Calculations on the oxygen vacancy with an added hydrogen atom near the interface of orthorhombic Hf0.5Zr0.5O2(100) deposited on amorphous SiO2 (1.9 Å into the amorphous SiO2 from interface 1) with HISS (remark: one site in one model; one charge is only metastable; the passivant doesn't stay bonded at the defect; the same calculation in HSE06 missed its lab check) yield an ε(+1/0) − E_VBM (orthorhombic Hf0.5Zr0.5O2) of 6.45 eV.